DFT (r2SCAN) gives In6MgCa [P4/mmm, No. 123] an atomic volume of 25 Å³ per atom.
DFT (r2SCAN) predicts that RbGdN4H8 [C2/c, No. 15] has an atomic volume of 12 Å³ per atom.
DFT (r2SCAN) gives CoCaGe2 [Cmcm, No. 63] an atomic volume of 18 Å³ per atom.
DFT (r2SCAN) predicts that Eu4AmO10B3 [Cm, No. 8] has an atomic volume of 14 Å³ per atom.